Simulation summary

| compound | symmetry | functional | density [g/cm³] | energy above competing phases [meV/atom] | states at Fermi level [per eV per atom] |
|---|---|---|---|---|---|
| C14 Laves phase DyMg<sub>2</sub> | P6<sub>3</sub>/mmc | DFT-PBE | 4.51 | 6 | 1.15 |